r2SCAN+rVV10 predicts that K2MgHf2Se6 (C2/m) has a number of 3p electrons per potassium atom in filled states of 6.0, a centroid of the occupied K 3p PDOS (E_VBM = 0) of -13.70 eV, a number of 5d electrons per hafnium atom in filled states of 2.6, a number of 4p electrons per selenium atom in filled states of 4.9 and a centroid of the occupied Se 4p PDOS (E_VBM = 0) of -2.18 eV.

r²SCAN predicts that RaBi6O4(PO4)4 (P-1) has a number of 2p electrons per oxygen atom in filled states of 5.0 and a centroid of the occupied O 2p PDOS (E_VBM = 0) of -2.53 eV.

r2SCAN+rVV10 gives RbNa2BiI6 (R3) a number of 4p electrons per rubidium atom in filled states of 6.0, a centroid of the occupied Rb 4p PDOS (E_VBM = 0) of -9.74 eV, a number of 6s electrons per bismuth atom in filled states of 2.0, a centroid of the occupied Bi 6s PDOS (E_VBM = 0) of -9.92 eV, a number of 6p electrons per bismuth atom in filled states of 2.3 and a number of 5p electrons per iodine atom in filled states of 5.5.

r²SCAN gives Ba2Au3Ga4Sn (P-4m2) a number of 5p electrons per barium atom in filled states of 6.0, a barycentre of the filled part of the Ba 5p band referenced to the Fermi energy of -13.51 eV, a number of 5d electrons per gold atom in filled states of 9.6, a barycentre of the filled part of the Au 5d band referenced to the Fermi energy of -4.84 eV, a number of 4s electrons per gallium atom in filled states of 1.4 and a barycentre of the filled part of the Ga 4s band referenced to the Fermi energy of -6.04 eV.

r2SCAN+rVV10 gives Tl3Bi2MnSe6 (C2/m) a number of 6s electrons per thallium atom in filled states of 1.8, a barycentre of the filled part of the Tl 6s band referenced to the Fermi energy of -4.76 eV, a number of 6p electrons per thallium atom in filled states of 1.1, a number of 6s electrons per bismuth atom in filled states of 2.0, a barycentre of the filled part of the Bi 6s band referenced to the Fermi energy of -10.40 eV and a number of 6p electrons per bismuth atom in filled states of 2.3.

r2SCAN+U gives TlCuFeF6 (C2) a number of 3d electrons per iron atom in filled states of 5.5, a centroid of the occupied Fe 3d PDOS (E_VBM = 0) of -5.93 eV, a number of 2p electrons per fluorine atom in filled states of 5.7 and a centroid of the occupied F 2p PDOS (E_VBM = 0) of -3.19 eV.

r²SCAN gives SbP2O7 (Pna21) a number of 2p electrons per oxygen atom in filled states of 5.0 and a centroid of the occupied O 2p PDOS (E_VBM = 0) of -3.89 eV.

r2SCAN+rVV10 predicts that SrPtSb2 (P21/m) has a number of 5d electrons per platinum atom in filled states of 9.1, a barycentre of the filled part of the Pt 5d band referenced to the Fermi energy of -3.87 eV, a number of 5s electrons per antimony atom in filled states of 1.7, a barycentre of the filled part of the Sb 5s band referenced to the Fermi energy of -9.76 eV, a number of 5p electrons per antimony atom in filled states of 3.7 and a barycentre of the filled part of the Sb 5p band referenced to the Fermi energy of -3.49 eV.